Within TASK on r2SCAN geometries, P-doped GaN (P63mc, 6.25% of N sites substituted, 2.7×10²¹ cm⁻³) (periodic dopants in charge state q = 0, undoped lattice parameters from r2SCAN, w/o SOC) (remark: not checked against measurements; the valence band edge is ill-defined) is found to have a calculated ⟨E⟩ − E_v of the impurity band in the bandgap of 0.33 eV, a calculated lower edge of the in-gap impurity band relative to the VBM of -0.27 eV, a calculated E_top − E_VBM for the impurity band in the gap of 0.84 eV, a fractional occupation of the impurity band in the band gap of 100 %, a degree of localisation on P of the impurity band in the gap of 28 % and a percentage of the dopant-induced band in the gap residing on the atoms next to phosphorus of 24 %.
Ta-doped ZnO (P63mc, 6.25% of Zn sites substituted, 2.6×10²¹ cm⁻³) (q = 0 dopants in a periodic supercell, undoped-host r2SCAN lattice parameters, 1 site symmetry, scalar-relativistic) was studied in HSE06 on r2SCAN geometries (remark: not checked against measurements; the host is distorted throughout the cell; another form is close in energy, and other methods may prefer it; its carriers are neither clearly free nor bound), where its calculated ⟨E⟩ − E_v of the impurity band in the bandgap equals 2.18 eV, its calculated lower edge of the in-gap impurity band relative to the VBM equals 1.32 eV, its calculated E_top − E_VBM for the impurity band in the gap equals 2.47 eV, its fractional occupation of the impurity band in the band gap equals 100 %, its degree of localisation on Ta of the impurity band in the gap equals 4 % and its percentage of the dopant-induced band in the gap residing on the atoms next to tantalum equals 2 %.
Within HSE06 on r2SCAN geometries, As-doped ZnO (P63mc, 2.78% of Zn sites substituted, 1.2×10²¹ cm⁻³) (neutral dopants repeated periodically, r2SCAN lattice constants of the undoped host, site symmetry m (C_s), SOC neglected) (remark: not checked against measurements; another form is close in energy, and other methods may prefer it) is found to have a calculated ⟨E⟩ − E_v of the impurity band in the bandgap of 0.59 eV, a calculated lower edge of the in-gap impurity band relative to the VBM of 0.38 eV, a calculated E_top − E_VBM for the impurity band in the gap of 0.70 eV, a fractional occupation of the impurity band in the band gap of 100 %, a degree of localisation on As of the impurity band in the gap of 16 % and a percentage of the dopant-induced band in the gap residing on the atoms next to arsenic of 64 %.
monoclinic β-Ga₂O₃ (C2/m) with 1.67% of the Ga atoms replaced by As (6.3×10²⁰ cm⁻³) (ordered array of neutral impurities, 6 nearest-neighbor O, pure host's r2SCAN lattice, local symmetry C_s, spin-orbit coupling neglected) was studied in LAK on r2SCAN geometries (remark: not checked against measurements; another form is close in energy, and other methods may prefer it), where its calculated ⟨E⟩ − E_v of the impurity band in the bandgap equals 1.68 eV, its calculated lower edge of the in-gap impurity band relative to the VBM equals 1.63 eV, its calculated E_top − E_VBM for the impurity band in the gap equals 1.70 eV, its fractional occupation of the impurity band in the band gap equals 100 %, its degree of localisation on As of the impurity band in the gap equals 29 % and its percentage of the dopant-induced band in the gap residing on the atoms next to arsenic equals 57 %.
W-site-doped 2H-WSe₂ (P63/mmc) with an atomic ratio Hf/(W + Hf) of 4.17% (6.7×10²⁰ cm⁻³) (layered bulk crystal, periodic neutral dopants, pristine r2SCAN+rVV10 cell, no SOC) was studied in HSE06 on r2SCAN+rVV10 geometries (remark: not checked against measurements; its carriers are neither clearly free nor bound; the valence band edge is ill-defined), where its calculated ⟨E⟩ − E_v of the impurity band in the bandgap equals 0.08 eV, its calculated lower edge of the in-gap impurity band relative to the VBM equals 0.04 eV, its calculated E_top − E_VBM for the impurity band in the gap equals 0.23 eV, its fractional occupation of the impurity band in the band gap equals 24 %, its degree of localisation on Hf of the impurity band in the gap equals 11 % and its percentage of the dopant-induced band in the gap residing on the atoms next to hafnium equals 11 %.
In₂O₃ (cubic, Ia-3) with 4.17% S occupancy of the O sublattice (1.9×10²¹ cm⁻³) (periodic dopants in charge state q = 0, undoped lattice parameters from r2SCAN, w/o SOC) was studied in DFT (r2SCAN) (remark: not checked against measurements), where its calculated ⟨E⟩ − E_v of the impurity band in the bandgap equals 0.27 eV, its calculated lower edge of the in-gap impurity band relative to the VBM equals 0.12 eV, its calculated E_top − E_VBM for the impurity band in the gap equals 0.44 eV, its fractional occupation of the impurity band in the band gap equals 100 %, its degree of localisation on S of the impurity band in the gap equals 23 % and its percentage of the dopant-induced band in the gap residing on the atoms next to sulfur equals 8 %.
Ge (Fd-3m) with S on 3.12% of the Ge sites (1.4×10²¹ cm⁻³) (periodic array of neutral dopants, at the undoped r2SCAN lattice, no spin-orbit coupling, conduction band edge taken at L) was studied in TASK on r2SCAN geometries (remark: not checked against measurements; its carriers are neither clearly free nor bound), where its calculated ⟨E⟩ − E_v of the impurity band in the bandgap equals 0.91 eV, its calculated lower edge of the in-gap impurity band relative to the VBM equals 0.16 eV, its calculated E_top − E_VBM for the impurity band in the gap equals 1.19 eV, its fractional occupation of the impurity band in the band gap equals 93 %, its degree of localisation on S of the impurity band in the gap equals 13 % and its percentage of the dopant-induced band in the gap residing on the atoms next to sulfur equals 39 %.
S-substituted SiGe (F-43m, Ge-site dopant fraction 6.25%, dopant concentration 1.5×10²¹ cm⁻³) (neutral dopants arranged periodically in an ordered alloy, fixed undoped r2SCAN cell, without spin-orbit interaction) was studied in TASK on r2SCAN geometries (remark: not checked against measurements; its carriers are neither clearly free nor bound), where its calculated ⟨E⟩ − E_v of the impurity band in the bandgap equals 1.13 eV, its calculated lower edge of the in-gap impurity band relative to the VBM equals 0.62 eV, its calculated E_top − E_VBM for the impurity band in the gap equals 1.32 eV, its fractional occupation of the impurity band in the band gap equals 98 %, its degree of localisation on S of the impurity band in the gap equals 16 % and its percentage of the dopant-induced band in the gap residing on the atoms next to sulfur equals 37 %.
rhombohedral InGaZnO₄ (R3m) with Sb substituting for 11.1% of the Ga (1.4×10²¹ dopants per cm³) (crystalline, separate Ga and Zn layers, periodic dopants (q = 0, site sym. m), undoped r2SCAN cell, w/o SOC) was studied in LAK on r2SCAN geometries (remark: not checked against measurements; another form is close in energy, and other methods may prefer it), where its calculated ⟨E⟩ − E_v of the impurity band in the bandgap equals 1.74 eV, its calculated lower edge of the in-gap impurity band relative to the VBM equals 1.22 eV, its calculated E_top − E_VBM for the impurity band in the gap equals 1.87 eV, its fractional occupation of the impurity band in the band gap equals 100 %, its degree of localisation on Sb of the impurity band in the gap equals 31 % and its percentage of the dopant-induced band in the gap residing on the atoms next to antimony equals 46 %.
Within HSE06 on r2SCAN geometries, In2O3 (Ia-3) with Br on 2.08% of the O sites (9.5×10²⁰ cm⁻³) (periodic array of neutral dopants, at the undoped r2SCAN lattice, no spin-orbit coupling) (remark: not checked against measurements) is found to have a calculated ⟨E⟩ − E_v of the impurity band in the bandgap of 0.13 eV, a calculated lower edge of the in-gap impurity band relative to the VBM of 0.09 eV, a calculated E_top − E_VBM for the impurity band in the gap of 0.14 eV, a fractional occupation of the impurity band in the band gap of 100 %, a degree of localisation on Br of the impurity band in the gap of 13 % and a percentage of the dopant-induced band in the gap residing on the atoms next to bromine of 2 %.
Within DFT (r2SCAN), rhombohedral InGaZnO₄ (R3m) with Sn substituting for 25% of the Zn (3.1×10²¹ dopants per cm³) (crystalline, separate Ga and Zn layers, periodic dopants (q = 0, site sym. m), undoped r2SCAN cell, w/o SOC) (remark: not checked against measurements; the host is distorted throughout the cell; another form is close in energy, and other methods may prefer it) is found to have a calculated ⟨E⟩ − E_v of the impurity band in the bandgap of 2.35 eV, a calculated lower edge of the in-gap impurity band relative to the VBM of 1.25 eV, a calculated E_top − E_VBM for the impurity band in the gap of 2.69 eV, a fractional occupation of the impurity band in the band gap of 100 %, a degree of localisation on Sn of the impurity band in the gap of 29 % and a percentage of the dopant-induced band in the gap residing on the atoms next to tin of 45 %.
Pb-doped ZnO (P63mc, 2.78% of Zn sites substituted, 1.2×10²¹ cm⁻³) (periodic dopants in charge state q = 0, undoped lattice parameters from r2SCAN, w/o SOC) was studied in TASK on r2SCAN geometries (remark: not checked against measurements), where its calculated ⟨E⟩ − E_v of the impurity band in the bandgap equals 0.57 eV, its calculated lower edge of the in-gap impurity band relative to the VBM equals 0.36 eV, its calculated E_top − E_VBM for the impurity band in the gap equals 0.62 eV, its fractional occupation of the impurity band in the band gap equals 100 %, its degree of localisation on Pb of the impurity band in the gap equals 22 % and its percentage of the dopant-induced band in the gap residing on the atoms next to lead equals 57 %.
Within TASK on r2SCAN geometries, P-doped ZnO (P63mc, 2.78% of Zn sites substituted, 1.2×10²¹ cm⁻³) (neutral dopants repeated periodically, r2SCAN lattice constants of the undoped host, site symmetry m (C_s), SOC neglected) (remark: not checked against measurements; another form is close in energy, and other methods may prefer it) is found to have a calculated ⟨E⟩ − E_v of the impurity band in the bandgap of 0.53 eV, a calculated lower edge of the in-gap impurity band relative to the VBM of 0.36 eV, a calculated E_top − E_VBM for the impurity band in the gap of 0.61 eV, a fractional occupation of the impurity band in the band gap of 100 %, a degree of localisation on P of the impurity band in the gap of 20 % and a percentage of the dopant-induced band in the gap residing on the atoms next to phosphorus of 57 %.